PET-OMat-S (machine-learned potential) gives Y3Fe2Cd (P4/mmm) a volume of 22 Å³/atom.